First-principles data

At the DFT-PBEsol level, MoMn2Al5 in I4/mmm shows a net spin moment of 0.50 μB per atom.
At the BEEF-vdW level, As2 Sb1 Sn1 in R3m, #160 shows a mean atomic volume of 28.0 A^3/atom.
At the MACE-MPA-0 (machine-learned potential) level, Si1 V7 in I4/mmm, #139 shows an isotropic shear modulus μ (Hill approximation) of 50.37 GPa, a Young's modulus E in the Hill approximation of 138.6 GPa, a C11 of 261.2 GPa, a C12 of 151.4 GPa, a C13 of 151.8 GPa and a C33 of 238.6 GPa.
At the HSEsol+SOC level, Ag1 Al3 Hg4 in P4/mmm, #123 shows a computed energy band gap of 0.00 eV.
At the PET-OMat-S (machine-learned potential) level, ordered GeSe0.5Te0.5 in P4/mmm, #123 (remark: without LO-TO splitting) shows a maximum zone-center phonon frequency (no LO-TO splitting) of 86 1/cm.
According to r²SCAN+rVV10, Ti2TaV3C4 in P-3m1 (at 12 GPa) has a net spin moment of 0.23 μB per atom.
According to DFT-PBEsol, GeTiO4 in C2 (on the lattice of GeSiO4) has a ⟨d⟩ from the Ti site to its 4 NNs of 1.803 Å.
At the DFT-HSE06 level, ordered Ta1.5Nb0.5SnS6 in P1, #1 shows a computed energy band gap of 1.16 eV.
At the TASK level, C30H32N2O2 in P-1, #2 shows a computed energy band gap of 0.93 eV.
At the PBEsol+DMFT level, FeSiO3 in Pmma shows a maximum long-time d-shell magnetic moment in the paramagnetic phase of 3.850 μB and a maximum equal-time d-shell moment of 3.869 μB.
At the r²SCAN+SOC level, AuSO4 in I-4 (remark: doubtful: a missing or small moment may come from starting with too little spin, or none) shows a mean density of states in a window of roughly ±0.2 eV centred on E_F of 0.696 states/eV per atom.
According to EAM (force field), Pd1 Ta3 in Cmmm, #65 (remark: doubtful: it relaxed to a cell whose proportions differ from the given one's by over 8%) has a lowest optical phonon frequency at Γ (imaginary shown as negative) of 41.37 1/cm.
According to PBE+U, Co1 F5 K2 Rb1 in P4/mbm, #127 has a net spin moment of 0.33 μB per atom.
According to DFT-PBEsol, Ca2 Cr2 O5 in P4/mmm, #123 (remark: not the ground state) has a C13 of 64.93 GPa, a C33 of 170.7 GPa, a C44 of 42.13 GPa, a highest spin moment of any atom of 2.238 μB, a Poisson's ratio from the Hill-averaged bulk and shear moduli of 0.322 and an aggregate compressional wave velocity V_P of 7.011 km/s.
At the OFR2 level, Br6 Ga1 Ti1 in R-3, #148 shows a mean density of states in a window of roughly ±0.2 eV centred on E_F of 0.304 states/eV per atom.
At the DFT (LDA) level, Al4 Ru1 Ti3 in P4/mmm, #123 (remark: doubtful: it includes the strain energy of another functional's geometry) shows an E_f of -0.42 eV per atom.
According to DFT-r2SCAN, Cs2 Mg1 P2 Pb1 in P-4m2, #115 has a mean density of states in a window of roughly ±0.2 eV centred on E_F of 0.193 states/eV per atom.
According to DFT-PBEsol, N7 Nb2 Ti3 V2 in R3m, #160 (20 GPa) has a mean atomic volume of 8.9 A^3/atom.
According to DFT-PBEsol, Ge1 Mn4 Te5 in R-3m, #166 (remark: not the ground state) has a mean density of states in a window of roughly ±0.2 eV centred on E_F of 0.582 states/eV per atom, a spin polarisation in the vicinity of the Fermi level of -28.59 %, an isotropic shear modulus μ (Hill approximation) of 31.29 GPa, a Young's modulus E in the Hill approximation of 75.63 GPa, a C11 of 82.35 GPa and a C12 of 17.42 GPa.
At the DFT-r2SCAN level, Ca2LaPO6 in P21/c shows a mean atomic volume of 12.2 A^3/atom.
At the DFT (LDA) level, As1 Sn1 in C2/m, #12 shows a computed energy band gap of 0.00 eV.
At the DFT-PBEsol level, Y2Mo2O7 in Fd-3m (+2% biaxial strain in the (001) plane, other dimensions held) shows a net spin moment of 0.36 μB per atom.
According to DFT-HSE06, Co1 Mg4 in Ibam, #72 has a computed energy band gap of 0.00 eV.
According to DFT-PBEsol, Cu2 Li2 Pd1 in R-3m, #166 has an E_f of -0.15 eV per atom.